Simulation summary

PBEsol + Boltzmann transport with a constant mean free path gives GaTa4Se8 (F-43m) (r2SCAN structure) (remark: the same calculation in r2SCAN missed its lab check) an ordinary R_H (295 K, B → 0) of -11.2 ×10⁻¹⁰ m³/C.

r2SCAN + SOC + Boltzmann transport with a constant relaxation time gives Ni2YGe2 (I4/mmm, no. 139) (at the r2SCAN equilibrium geometry) (remark: the same calculation in r2SCAN missed its lab check on Hall coefficients for a constant mean free path) an ordinary R_H at 295 K (H ∥ a, low-field limit, negative if electron-like) of 2.14 ×10⁻¹⁰ m³/C, a weak-field ordinary Hall constant at 295 K for a c-axis field (positive if hole-like) of -1.13 ×10⁻¹⁰ m³/C and a directionally averaged low-field Hall coefficient R_0 at T = 295 K of 1.05 ×10⁻¹⁰ m³/C.

r2SCAN + Boltzmann transport with a constant mean free path predicts that Ca3Tl5 (Cmcm) (r2SCAN structure, axes b < a < c) (remark: this method missed its lab check; a component's sign depends on the scattering that is assumed; the bands' parts of the mean Hall coefficient nearly cancel, so unequal scattering could change even its sign) has an ordinary R_H at 295 K (H ∥ a, low-field limit, negative if electron-like) of -6.04 ×10⁻¹⁰ m³/C, an ordinary R_H (B ∥ b, B → 0, 295 K) of 0.724 ×10⁻¹⁰ m³/C, a weak-field ordinary Hall constant at 295 K for a c-axis field (positive if hole-like) of 0.907 ×10⁻¹⁰ m³/C and a directionally averaged low-field Hall coefficient R_0 at T = 295 K of -1.47 ×10⁻¹⁰ m³/C.

r2SCAN + Boltzmann transport with a constant mean free path gives Heusler InZrNi2 (Fm-3m, no. 225) (at the r2SCAN equilibrium geometry) (remark: this method missed its lab check; the mean Hall coefficient's sign depends on the scattering that is assumed; the bands' parts of the mean Hall coefficient nearly cancel, so unequal scattering could change even its sign) an ordinary R_H (295 K, B → 0) of 0.002 ×10⁻¹⁰ m³/C.

r2SCAN + Boltzmann transport with a constant mean free path gives CsCl-type GaRu (at the r2SCAN equilibrium geometry) (remark: this method missed its lab check) an ordinary R_H (295 K, B → 0) of 1.45 ×10⁻¹⁰ m³/C.

r2SCAN + Boltzmann transport with a constant mean free path gives C49 zirconium disilicide (relaxed using the r2SCAN functional, c the shortest axis and b the longest) (remark: this method missed its lab check; a component's sign depends on the scattering that is assumed; so anisotropic that a polycrystal's value can lie far from the mean) an ordinary R_H at 295 K (H ∥ a, low-field limit, negative if electron-like) of -18.3 ×10⁻¹⁰ m³/C, an ordinary R_H (B ∥ b, B → 0, 295 K) of -5.30 ×10⁻¹⁰ m³/C, a weak-field ordinary Hall constant at 295 K for a c-axis field (positive if hole-like) of -20.1 ×10⁻¹⁰ m³/C and a directionally averaged low-field Hall coefficient R_0 at T = 295 K of -14.6 ×10⁻¹⁰ m³/C.

PBEsol + Boltzmann transport with electron-phonon scattering gives L12 YPt3 (Pm-3m) (remark: the same calculation in r2SCAN missed its lab check on Hall coefficients for a constant mean free path) an ordinary R_H (295 K, B → 0) of 2.81 ×10⁻¹⁰ m³/C and a lattice-scattering-limited Hall mobility at 295 K of 20 cm²/Vs.

r2SCAN + Boltzmann transport with a constant relaxation time predicts that Tl3Ca7N2 (Cmmm, no. 65) (relaxed using the r2SCAN functional, c the shortest axis and b the longest) (remark: this method missed its lab check on Hall coefficients for a constant mean free path; a component's sign depends on the scattering that is assumed; may not be converged; so anisotropic that a polycrystal's value can lie far from the mean) has an ordinary R_H at 295 K (H ∥ a, low-field limit, negative if electron-like) of 1.47 ×10⁻¹⁰ m³/C, an ordinary R_H (B ∥ b, B → 0, 295 K) of 1.54 ×10⁻¹⁰ m³/C, a weak-field ordinary Hall constant at 295 K for a c-axis field (positive if hole-like) of 10.7 ×10⁻¹⁰ m³/C and a directionally averaged low-field Hall coefficient R_0 at T = 295 K of 4.56 ×10⁻¹⁰ m³/C.

r2SCAN + SOC + Boltzmann transport with a constant relaxation time predicts that L12 TaRh3 (Pm-3m) (r2SCAN structure) (remark: the same calculation in r2SCAN missed its lab check on Hall coefficients for a constant mean free path) has an ordinary R_H (295 K, B → 0) of 2.80 ×10⁻¹⁰ m³/C.

r2SCAN + Boltzmann transport with a constant mean free path predicts that T2-phase Ta5GeB2 (at the r2SCAN equilibrium geometry) (remark: this method missed its lab check) has an ordinary R_H at 295 K (H ∥ a, low-field limit, negative if electron-like) of 4.53 ×10⁻¹⁰ m³/C, a weak-field ordinary Hall constant at 295 K for a c-axis field (positive if hole-like) of 4.51 ×10⁻¹⁰ m³/C and a directionally averaged low-field Hall coefficient R_0 at T = 295 K of 4.52 ×10⁻¹⁰ m³/C.

PBEsol + Boltzmann transport with a constant mean free path predicts that TlAuLi2 (F-43m, no. 216) (at the r2SCAN equilibrium geometry) (remark: the same calculation in r2SCAN missed its lab check; the lattice has imaginary phonons at 295 K in one or more functionals) has an ordinary R_H (295 K, B → 0) of 0.597 ×10⁻¹⁰ m³/C.

r2SCAN + SOC + Boltzmann transport with a constant relaxation time gives Bi2Pd2Sr (P4/nmm, no. 129) (at the r2SCAN equilibrium geometry) (remark: the same calculation in r2SCAN missed its lab check on Hall coefficients for a constant mean free path; without dispersion, so weakly bound layers or chains may lie too far apart; a component's sign depends on the scattering that is assumed; so anisotropic that a polycrystal's value can lie far from the mean) an ordinary R_H at 295 K (H ∥ a, low-field limit, negative if electron-like) of 7.19 ×10⁻¹⁰ m³/C, a weak-field ordinary Hall constant at 295 K for a c-axis field (positive if hole-like) of -1.84 ×10⁻¹⁰ m³/C and a directionally averaged low-field Hall coefficient R_0 at T = 295 K of 4.18 ×10⁻¹⁰ m³/C.